Simulation summary

Calculations on RuSbS in P21/c with r2SCAN+rVV10 yield a G of 99 GPa and an E of 243 GPa.
With r2SCAN, we obtain for galena (PbS) a G of 32 GPa and an E of 81 GPa. As measured, it has a shear modulus of 31.9 GPa (galena, single crystal, 298 K) and a Young's modulus of 70.2 GPa (300 K, ultrasonic pulse-echo).
With r2SCAN+rVV10, we obtain for AgNd3SiS7 in P63 a G of 39 GPa and an E of 99 GPa.
Calculations on MnGa3N20O56 in P1 with r2SCAN+rVV10 yield a G of 8 GPa and an E of 21 GPa.